1. rhombohedral BaTiO3 [R3m], interstitial Mg: DFT (r2SCAN) (remark: this charge state isn't settled) nearest-neighbour Mg–O distance, charge state +1 1.92 Å
2. ferroelectric orthorhombic HfO<sub>2</sub>, Hf-site Mg (Mg<sub>Hf</sub>): DFT (r2SCAN) (remark: this charge state isn't settled) nearest-neighbour Mg–O distance, charge state +1 1.99 Å, off-centre displacement of the Mg atom at charge +1 0.34 Å